Ac2FeN3 [Immm], O substituting for N (next to 2 Fe), 1 in 18 by PBEsol -> substitutional energy -3.17 eV